Simulation summary

Ta5Si3 (Fmmm), Pt substitutional on Si (PtSi) (10-fold site), 1 in 12 by HSE03 → mean density of states in a window of roughly ±0.4 eV centred on E_F 0.274 states/eV per atom
Pt2SSe3 (Pm) by r²SCAN+D3(BJ) → atomic volume 20.6 Å³ per atom
wurtzite GaP, Bi substitutional on Ga (BiGa), 12.5% Bi by DFT-HSE06 → unit-cell parameter a 3.886 angstrom, length of lattice vector c 6.556 angstrom, average distance from the dopant site to its 4 nearest neighbors 2.694 angstrom, relative change in volume per atom 5.146 %
Li4Al2GaBSe8 (C2) by DFT-HSE06 → calculated E_gap 3.58 eV
TaNi4Ga(010) surface (C2/m), 7.8 Å film by HSEsol (remark: doubtful: it includes the strain energy of another functional's geometry) → surface energy γ 2.61 J/m^2
ScHf3Al8 (P3m1), neutral Sc antisite on the Hf site (ScHf) (next to 12 Al, 3 Hf and 1 Sc), 36-atom cell by r²SCAN+SOC → mean density of states in a window of roughly ±0.4 eV centred on E_F 0.402 states/eV per atom
In5AlP4Sb2 (Pmm2), neutral Sb antisite on the In site (SbIn) (next to 2 P and 2 Sb), 24-atom cell, from the pure elements by r²SCAN+D3(BJ) → formation energy E_f 1.88 eV
Pt5InBi (P4/mmm), neutral Pt antisite on the Bi site (PtBi), 28-atom cell, from the pure elements by DFT (LDA) (remark: doubtful: it includes the strain energy of another functional's geometry) → formation energy E_f 1.42 eV
Ca5Ag2Al (Fmmm), neutral vacant Al site (VAl), 32-atom cell by r²SCAN+SOC → mean density of states in a window of roughly ±0.4 eV centred on E_F 0.671 states/eV per atom
Cd2Hg2SSe3 (Amm2) by DFT-r2SCAN → Voigt–Reuss–Hill shear modulus 14.61 GPa, Young's modulus E in the Hill approximation 40.13 GPa, formation energy referenced to the Amm2 phases of Cd4SSe3 and Hg4SSe3 4.594 meV per atom, ν (Hill average) 0.373, v_L (polycrystal) 3.323 km/s, shear sound speed (polycrystalline) 1.494 km/s
Ti10Si7 (P-31m), neutral Si self-interstitial (Si(i)), 34-atom cell by r²SCAN+D3(BJ)-ATM → mean density of states in a window of roughly ±0.4 eV centred on E_F 0.606 states/eV per atom
Sc8BiSbTe6 (Immm) by GAM → mean density of states in a window of roughly ±0.4 eV centred on E_F 0.688 states/eV per atom
ZnReF6 (R-3) by PBE0 → calculated energy separation between the highest filled and lowest empty states 4.850 eV, largest atomic spin magnetic moment 1.548 Bohr magnetons
Ga8TaTe7 (C2/m), close pair by r²SCAN+D3(BJ) → mean density of states in a window of roughly ±0.4 eV centred on E_F 0.220 states/eV per atom, pair association energy (negative favors association) -3.738 eV
Ag4Cu4PO5 (C2), far pair by DFT-PBEsol → mean density of states in a window of roughly ±0.4 eV centred on E_F 0.295 states/eV per atom
Zr4NiBi2 (I4/mcm) by r²SCAN+rVV10 → mean density of states in a window of roughly ±0.4 eV centred on E_F 0.906 states/eV per atom